Computed values

formula, symmetry, case, theory, result
β-Si3N4, P63/m, "C substituting for N (site 1 of 2), 1 in 24", PBE0@PBE, computed energy of the lowest unoccupied state relative to the highest occupied state 2.989 eV; cell spin magnetic moment 1 Bohr magnetons; maximum spin magnetic moment on a single atom 0.227 Bohr magnetons
Ta2WMo2, Fmmm, "(010) surface, 4.6 Å film", PBEsol, nearest-neighbor distance averaged over all atoms 2.607 Å; geometric slab thickness excluding atomic radii 2.313 Å; closest atom–atom distance 2.520 Å